Within DFT (LDA), Si2GeSn (P-4m2) (-2% uniaxial strain along [001]) is found to have a volume per atom of 23 Å³ per atom. trigonal Al₆P₅As (P3m1) was studied in HSE06@PBE, where its theoretical E_gap equals 2.0 eV. Within DFT-PBEsol, trigonal LaYO₃ (P3̄m1) (ε_biax = -0.5% in the (101̄0) plane) (remark: without LO-TO splitting) is found to have a highest phonon wavenumber at q = 0 (without LO–TO splitting) of 546 cm⁻¹. Within DFT-r2SCAN, trigonal TiTaNbN₃ (P3m1) (under an applied pressure of 10 GPa) is found to have a theoretical E_gap of 0.0 eV. Within LAK, orthorhombic Nb₃CN₂ (Immm) is found to have a near-Fermi-level density of states (DOS, window half-width ≈ 0.2 eV) of 0.410 states/eV per atom. rhombohedral Sc₂CrFeO₆ (R3) was studied in RPBE (remark: doubtful), where its directional harmonic mean hole mass ⟨1/mh*⟩⁻¹ equals 2.569 m₀. tetragonal PbTiO₃ was studied in DFT-PBE (remark: doubtful: it relaxed to a cell whose proportions differ from the given one's by over 8%), where its directional harmonic mean hole mass ⟨1/mh*⟩⁻¹ equals 0.586 m₀. orthorhombic MnFe₇ (Cmmm) (ε_biax = +0.5% in the (010) plane) was studied in DFT-PBEsol, where its volume per atom equals 11 Å³ per atom. Cd2Bi (P6/mmm) was studied in PET-OMat-S (machine-learned potential), where its stiffness matrix element C11 equals 79.30 GPa, its stiffness matrix element C12 equals 71.34 GPa, its stiffness matrix element C13 equals 14.98 GPa, its stiffness matrix element C33 equals 119.4 GPa and its stiffness matrix element C44 equals -1.71 GPa. Within DFT-PBEsol, tetragonal Rb₂ScAgCl₆ (P4/mmm) (uniaxially strained by +3% along [110], zero transverse strain) (remark: doubtful) is found to have an average electron effective mass of 3.68 m₀. YMn4C4 (P42/nmc) was studied in DFT-PBE, where its lattice constant a equals 4.885 Å and its c equals 7.003 Å. HfTiVN3 (P-3m1) (P-3m1 order with 33% unlike pairs) was studied in DFT-r2SCAN, where its formation energy per atom equals -1.7 eV/atom.